crystal	space group	case	functional	result	experimental value
vacancy-ordered double perovskite rubidium hafnium chloride	Fm-3m, no. 225	-	DFT-HSE06	computed band gap 5.41 eV	-
orthorhombic LiAlTiO4	Imma, no. 74	-	DFT-r2SCAN	D_calc 3.55 g/cm3; ΔE vs. competing phases 40 meV/atom; E_coh per atom 6.12 eV per atom	-
rhombohedral KScO2	R-3m, no. 166	-	G₀W₀@r2SCAN	computed electronic energy gap E_g in the G0W0 approximation 6.31 eV	-
cubic Mg26ZnSe27	Fm-3m, no. 225	-	B3LYP	formation energy per atom -1.42 eV per atom	-
Sc2Rh3Sn	P-3m1	-	DFT-r2SCAN	D_calc 8.71 g/cm3; ΔE vs. competing phases 15 meV/atom; E_coh per atom 5.58 eV per atom; total DOS at the Fermi energy 0.72 per eV per atom	-
orthorhombic Ag2SnTeS2	Pna21, no. 33	nonmagnetic calculation	r2SCAN+rVV10	formation energy per atom -0.24 eV per atom	-
hexagonal close-packed osmium(10-11)	-	-	DFT-r2SCAN	electron work function 5.29 eV	Os (P63/mmc): work function = 5.93 eV (Richardson value, thermionic emission)
covellite copper(II) sulfide	P63/mmc, no. 194	-	DFT-r2SCAN	formation energy per atom -0.29 eV per atom	formation enthalpy = -53 kJ/mol (hexagonal)
Be2TeSe	I-42d	-	r2SCAN+rVV10	average volume per atom 19.6 Å³ per atom	-
TaAlGe	P3212	-	DFT-r2SCAN	net magnetization 0.00 μB/atom	-
hexagonal Cu3Ga	P63/mmc, no. 194	-	DFT-r2SCAN	E_ads of H2O (r2SCAN) -0.35 eV; E_ads of NH3 (r2SCAN) -0.61 eV; E_ads(H2O) − E_ads(NH3) (r2SCAN) 0.262 eV	-
orthorhombic strontium zirconate	Cmcm, no. 63	-	HSE06 with spin-orbit coupling where it matters, over all directions	m_e* 0.60 m_e	-
tetragonal NdIr2Zn9(110)	I41/amd, no. 141	-	RPBE	adsorption energy of OH calculated with the RPBE functional -0.86 eV; adsorption energy of atomic chlorine at the GGA-RPBE level -1.63 eV; RPBE adsorption energy of Cl relative to that of OH -0.764 eV	-
triclinic Bi24ZrSb7S48(101)	P1, no. 1	-	r2SCAN+rVV10	γ_surf 0.35 J m-2	-
Fe8Co	I4/mmm	(631) surface	DFT-r2SCAN	γ_surf 2.67 J m-2	-
tetragonal WSiO5	P4/n, no. 85	-	DFT-r2SCAN	average volume per atom 12.0 Å³ per atom	-